First-principles data

Compound  Case  Theory  Remark  Result
amorphous In-Ga-Zn oxide (In:Ga:Zn = 1:3:2)  Ga atom (bonded to 5 O; 3.93 Å from the defect) at an O vacancy holding one H (charge +1; as H on metal; the missing O was bonded to 2 In, 1 Ga and 1 Zn; nearest metals Ga at 1.7 Å, In at 2.1 Å, In at 2.6 Å, Zn at 2.6 Å and Ga at 3.7 Å)  HSE06 on r2SCAN geometries  such values missed their lab check; a learned potential made the glass  quadrupole coupling C_Q of ⁷¹Ga -14.6 MHz
gas-phase reaction HfH4 + NH3 → HfH3(NH2) + H2  -  transition-state theory on ωB97M-V//PBE0-D3(BJ)  not checked against measurements; the reactants first form a complex; the barrier from the reactants' complex may be much higher  log10 of the rate per molecule in s⁻¹ under 100 Pa of the co-reactant (200 °C) 5.7; log10 of the rate per molecule in s⁻¹ under 100 Pa of the co-reactant (300 °C) 5.5; log10 of the rate per molecule in s⁻¹ under 100 Pa of the co-reactant (400 °C) 5.3